- MoO2(acac)2 adsorbed on Mo(110) precovered with 1.7 acac per nm², 1.75 nm² cell, acac: acetylacetonate: rev-vdW-DF2 (remark: the search may have missed a lower arrangement of the layer) nearest-neighbour distance from adsorbate Mo to surface Mo 2.76 Å, d(C_ads–Mo_surf), shortest 2.31 Å, d(O_ads–Mo_surf), shortest 2.02 Å, d_max(C-C) within the adsorbate 1.53 Å, longest Mo–O bond in the adsorbed species 2.25 Å, longest C–O bond in the adsorbed species 1.40 Å
- Zn6/MoS2 monolayer, freestanding, with 1 in 16 top S atoms vacant, adsorption only, no surface reaction: PBEsol (remark: the same calculation in r2SCAN+rVV10 missed its lab check; only one of the forms has an atom in the vacancy; a larger cell may hold a lower, longer shape) ΔE(upright or heaped − flat-lying) -1.50 eV